Simulation summary

## orthorhombic FeMoV2 (space group Pmma, No. 51)
PBEsol results
cell volume per atom: 12.7 Å³/atom